crystal & case & method & remark & result \\
\hline
Mo(NH$_{2}$)F$_{4}$* → Mo(NH$_{2}$)F$_{3}$* + F* on the Mo/N-terminated β-Mo$_{2}$N(001) surface & - & optB88-vdW//rev-vdW-DF2 & this method puts whole depositions too far uphill & reaction energy for separately adsorbed reactants and products -0.29 eV \\
O vacancy near the interface in HfO$_{2}$/SiO$_{2}$/Si(110) & in amorphous SiO$_{2}$, 2.5 Å from interface 1 with the upper Si(110) face, site coordinated by 2 Si & hybrid DFT (HSE06) & one site in one model; one charge is only metastable; not converged with the cell's size; this method missed its lab check; includes rebonding & ΔQ (+2/+1) 19.8 amu^½ Å \\